{"compound": "In2HfSiO7", "space_group": "Cm", "method": "GW (G₀W₀@HSE06)", "theoretical electronic band gap [eV]": 5.24}
{"compound": "MnCdS2", "space_group": "P-4m2", "system": "in the unit cell of MnCoS2", "method": "r2SCAN+rVV10", "R(589 nm) [%]": 28.27, "589 nm refractive index": 3.255, "Im(ñ) at 589 nm": 0.216, "193 nm refractive index": 2.310, "Im(ñ) at 193 nm": 1.418}